Relaxed structures from a DFT study of interstitial O in amorphous In-Ga-Zn oxide (In:Ga:Zn = 1:2:1)

They can include metastable forms and reference structures, such as a clean host or a free molecule. Learned potentials proposed many of the starting structures, and made any amorphous part.

A periodic cell (Ga36In18O100Zn18, charge -2), relaxed in r2SCAN:
172
Lattice="12.9293 0 0 0 12.9293 0 0 0 12.9293" pbc="T T T"
Zn 5.052 2.221 0.012
O 6.22 11.212 0.185
Zn 12.53 7.526 0.406
Ga 4.747 12.384 0.455
In 9.402 5.805 0.553
O 6.907 7.746 0.62
Ga 2.422 10.727 0.578
In 5.679 5.896 0.696
Ga 7.903 11.916 0.7
O 0.98 4.035 0.753
O 4.21 7.586 0.765
In 5.485 9.304 0.859
O 11.5 9.117 0.991
O 0.731 0.65 1.07
O 3.745 4.785 1.11
Ga 12.06 1.543 1.256
O 10.353 0.974 1.375
O 9.416 7.747 1.431
O 5.101 0.942 1.497
In 2.597 6.598 1.63
O 0.997 7.771 1.621
O 4.028 10.891 1.568
O 1.213 10.794 1.956
O 7.545 2.327 2.424
O 6.1 4.973 2.521
O 9.175 4.961 2.473
Zn 7.79 8.154 2.482
O 7.755 12.437 2.523
Ga 0.848 12.501 2.535
Ga 0.929 3.639 2.611
Ga 10.552 8.78 2.607
Zn 9.148 1.276 2.796
O 12.382 2.534 2.779
O 6.078 8.97 2.8
Zn 0.569 9.17 2.823
O 9.01 9.775 2.946
Ga 6.237 1.045 3.019
Ga 7.641 4.063 2.98
O 2.508 2.87 3.227
In 4.186 4.295 3.234
Zn 3.713 11.443 3.426
O 11.11 7.157 3.53
O 12.248 12.797 3.471
O 0.546 5.099 3.625
O 3.339 6.183 3.634
O 4.982 2.458 3.812
O 11.807 9.598 3.836
Ga 8.3 11.163 3.843
O 2.207 12.8 3.754
Ga 9.702 6.013 3.906
Ga 3.37 1.396 4.086
O 4.787 12.925 4.052
O 8.36 7.21 4.221
Ga 11.888 1.582 4.436
O 10.053 1.764 4.465
O 0.991 8.149 4.534
Ga 5.645 9.377 4.487
O 3.877 9.9 4.548
O 7.096 1.058 4.803
O 7.705 4.132 4.826
O 6.76 10.803 4.83
In 11.641 11.365 4.943
O 9.595 11.914 4.902
Zn 12.056 4.675 5.015
Ga 12.056 7.897 4.963
In 1.703 6.077 5.116
O 10.193 4.951 5.309
Zn 4.681 6.56 5.318
O 12.751 2.937 5.42
In 6.118 2.966 5.515
O 6.006 7.889 5.507
O 4.834 4.659 5.577
In 2.333 9.26 5.735
Zn 1.326 12.691 5.71
O 0.824 10.79 5.764
In 8.887 0.791 5.917
O 2.539 1.431 5.901
Ga 7.792 7.52 5.909
In 5.96 12.48 5.86
O 12.35 0.428 5.963
O 12.655 6.319 5.986
O 3.075 7.287 6.268
Ga 1.316 2.842 6.448
O 2.176 4.418 6.375
Ga 8.738 4.375 6.41
O 10.96 8.295 6.412
O 5.065 1.564 6.859
O 8.057 6.06 7.03
O 4.31 11.882 6.952
O 7.695 12.419 7.033
O 8.123 8.928 7.082
O 11.373 11.25 7.069
O 7.487 2.878 7.155
Zn 3.847 4.617 7.316
Ga 3.532 0.557 7.412
Ga 11.431 0.137 7.574
O 9.992 1.254 7.676
In 10.051 9.717 7.697
O 1.778 12.518 7.739
O 2.364 9.458 7.84
In 12.091 7.11 7.875
In 0.55 10.692 7.981
O 9.617 4.257 8.093
O 4.908 8.578 8.055
O 0.988 2.483 8.229
Ga 3.235 7.594 8.215
Zn 4.318 10.431 8.199
Ga 6.147 2.212 8.282
Ga 6.706 8.794 8.353
O 1.123 6.822 8.505
O 4.025 5.949 8.638
O 11.989 9.167 8.675
Ga 8.695 6.007 8.81
Ga 7.636 11.951 8.796
O 6.407 10.538 8.918
Ga 1.236 0.815 9.041
Ga 9.818 2.654 8.967
O 4.946 3.47 8.964
O 6.487 0.665 9.145
O 9.363 11.11 9.074
O 12.425 12.856 9.077
O 3.217 1.114 9.243
O 10.45 6.673 9.207
O 7.613 7.636 9.463
Zn 0.188 3.573 9.663
Zn 5.488 5.28 9.731
O 11.473 2.484 9.772
O 7.513 5.065 9.918
Zn 3.416 2.938 10.103
O 3.882 10.936 10.079
O 2.934 7.992 10.183
O 0.863 10.468 10.166
O 8.651 2.345 10.403
In 1.347 6.291 10.455
Ga 12.303 9.414 10.488
O 1.971 4.151 10.605
O 12.402 5.124 10.624
Ga 2.525 9.791 10.553
Zn 3.726 12.751 10.614
Ga 11.968 0.959 10.724
O 7.692 11.896 10.751
O 0.902 1.07 10.867
Zn 6.025 10.645 10.904
Ga 11.11 6.542 10.999
Ga 9.557 11.38 10.998
In 7.014 1.003 11.108
O 12.612 7.751 11.241
O 10.494 0.061 11.333
O 10.786 9.963 11.279
Ga 7.865 3.989 11.423
O 5.19 6.214 11.46
In 7.194 7.351 11.476
O 5.466 8.918 11.584
O 5.108 0.402 11.77
O 6.36 2.962 11.783
O 9.525 7.432 11.752
Ga 3.923 7.598 11.771
O 3.258 2.576 12.229
O 2.364 6.223 12.285
O 2.574 9.374 12.346
In 9.707 1.794 12.448
O 9.492 3.887 12.4
Zn 1.911 1.132 12.536
O 11.878 2.268 12.467
Zn 12.242 4.19 12.468
Ga 2.491 4.288 12.571
O 7.497 5.458 12.617
O 2.905 12.318 12.624
Ga 9.969 9.024 12.816
O 8.959 10.636 12.803
O 7.998 0.669 12.908
O 11.444 5.93 12.902

A periodic cell (Ga36In18O100Zn18, charge -2), relaxed in HSE06:
172
Lattice="12.9293 0 0 0 12.9293 0 0 0 12.9293" pbc="T T T"
O 6.231 11.208 0.195
Zn 12.525 7.529 0.406
Ga 4.762 12.383 0.457
In 9.396 5.809 0.558
O 6.897 7.739 0.623
Ga 2.432 10.738 0.577
In 5.683 5.901 0.687
Ga 7.915 11.92 0.695
O 0.985 4.048 0.766
O 4.212 7.591 0.75
In 5.49 9.302 0.857
O 11.492 9.111 1.003
O 0.72 0.631 1.068
O 3.745 4.801 1.101
Ga 12.065 1.546 1.249
O 10.361 0.991 1.368
O 9.411 7.745 1.428
O 5.117 0.937 1.494
In 2.611 6.607 1.612
O 0.993 7.739 1.631
O 4.037 10.895 1.562
O 1.23 10.791 1.959
O 7.539 2.327 2.441
O 6.088 4.96 2.497
O 9.153 4.977 2.474
Zn 7.788 8.153 2.49
O 7.784 12.431 2.519
Ga 0.842 12.492 2.535
Ga 0.927 3.643 2.622
Ga 10.544 8.773 2.613
Zn 9.138 1.257 2.783
O 12.403 2.511 2.783
O 6.074 8.983 2.795
Zn 0.561 9.159 2.812
Ga 6.222 1.067 3.031
Ga 7.631 4.065 2.981
O 9.008 9.763 2.958
O 2.513 2.877 3.224
In 4.182 4.297 3.221
Zn 3.713 11.45 3.423
O 11.094 7.16 3.545
O 12.253 12.776 3.484
O 3.319 6.17 3.617
O 0.53 5.082 3.65
O 4.973 2.467 3.819
O 11.805 9.592 3.841
Ga 8.299 11.157 3.839
O 2.202 12.807 3.75
Ga 9.691 6.012 3.912
O 4.779 0.012 4.056
Ga 3.36 1.402 4.093
O 8.357 7.209 4.235
Ga 11.884 1.568 4.435
O 10.051 1.726 4.46
O 0.984 8.146 4.54
Ga 5.642 9.386 4.481
O 3.875 9.907 4.554
O 7.09 1.06 4.813
O 7.686 4.133 4.824
O 6.751 10.816 4.819
In 11.639 11.354 4.944
O 9.594 11.886 4.911
Zn 12.045 4.668 5.049
Ga 12.051 7.894 4.969
In 1.69 6.077 5.111
O 10.172 4.938 5.302
Zn 4.671 6.565 5.301
O 12.736 2.921 5.434
In 6.107 2.973 5.519
O 6.004 7.891 5.486
O 4.828 4.662 5.567
In 2.333 9.248 5.724
Zn 1.318 12.683 5.709
O 0.827 10.775 5.777
In 8.889 0.758 5.903
O 2.532 1.433 5.901
Ga 7.782 7.523 5.917
In 5.957 12.488 5.856
O 12.347 0.417 5.959
O 12.649 6.323 5.997
O 3.068 7.281 6.26
Ga 1.308 2.841 6.448
O 2.16 4.418 6.365
Ga 8.716 4.38 6.41
O 10.971 8.302 6.425
O 5.054 1.574 6.864
O 8.059 6.068 7.036
O 4.326 11.896 6.96
O 7.682 12.425 7.033
O 8.13 8.921 7.095
O 11.377 11.247 7.064
O 7.448 2.917 7.158
Zn 3.833 4.638 7.298
Ga 3.528 0.56 7.41
Ga 11.431 0.133 7.565
O 9.987 1.244 7.659
In 10.059 9.725 7.693
O 1.774 12.513 7.736
O 2.375 9.444 7.82
In 12.085 7.116 7.882
O 4.93 8.592 8.04
In 0.565 10.675 7.972
O 9.603 4.245 8.085
O 0.999 2.486 8.23
Ga 3.269 7.611 8.207
Zn 4.33 10.439 8.205
Ga 6.133 2.222 8.284
Ga 6.722 8.8 8.37
O 1.092 6.818 8.529
O 4.043 5.965 8.618
O 11.986 9.173 8.674
Ga 8.699 5.994 8.812
Ga 7.641 11.954 8.796
O 6.42 10.538 8.934
Ga 1.231 0.814 9.032
Ga 9.817 2.646 8.957
O 4.936 3.47 8.98
O 6.516 0.689 9.148
O 9.362 11.102 9.069
O 12.422 12.87 9.066
O 3.211 1.102 9.241
O 10.454 6.651 9.212
O 7.602 7.625 9.478
Zn 0.184 3.579 9.663
Zn 5.497 5.281 9.724
O 11.473 2.484 9.758
O 7.524 5.056 9.922
Zn 3.4 2.93 10.101
O 0.869 10.451 10.141
O 3.877 10.934 10.077
O 2.948 7.997 10.18
O 8.671 2.345 10.409
In 1.342 6.291 10.459
Ga 12.303 9.416 10.482
O 1.968 4.155 10.613
O 12.406 5.13 10.642
Ga 2.529 9.789 10.556
Zn 3.736 12.748 10.617
Ga 11.969 0.963 10.709
O 7.709 11.905 10.746
O 0.899 1.058 10.859
Zn 6.049 10.649 10.918
Ga 11.111 6.547 11.005
Ga 9.57 11.389 10.995
In 7.032 1.008 11.108
O 12.604 7.758 11.244
O 10.504 0.068 11.329
O 10.802 9.98 11.286
Ga 7.871 3.987 11.428
O 5.205 6.22 11.458
In 7.204 7.353 11.488
O 5.477 8.922 11.594
O 5.129 0.391 11.767
O 6.38 2.951 11.791
O 9.528 7.452 11.751
Ga 3.94 7.595 11.758
O 3.251 2.579 12.235
O 2.373 6.225 12.27
O 2.561 9.389 12.345
In 9.719 1.797 12.445
O 9.475 3.878 12.425
Zn 1.901 1.123 12.534
O 11.882 2.278 12.468
Zn 12.247 4.202 12.479
Ga 2.488 4.292 12.572
O 7.503 5.47 12.611
O 2.921 12.327 12.63
Ga 9.975 9.033 12.815
O 8.967 10.641 12.798
O 8.019 0.665 12.896
Zn 5.05 2.208 12.926
O 11.423 5.935 12.901
